Task: estimate the r²SCAN result for Fe1 Hf4 Pt1 (space group P4/mcc, tetragonal).
Answer: density of electronic states g(E) within roughly 0.4 eV on either side of the Fermi level 0.932 states/eV per atom

Task: estimate the PET-OMat-S (machine-learned potential) result for Bi1 In1 Ni3 (11-20) (space group P-6m2, hexagonal) (4.3 Å slab).
Answer: surface energy per unit area 0.67 J/m2

Task: estimate the HSE result for Al3 Ir1 (100) (space group Pnma, orthorhombic) (10.6 Å slab).
Answer: WF 5.02 eV

Task: estimate the r2SCAN+SOC result for ordered Ta0.5Nb0.5W (space group Fm-3m, cubic).
Answer: density of electronic states g(E) within roughly 0.4 eV on either side of the Fermi level 0.759 states/eV per atom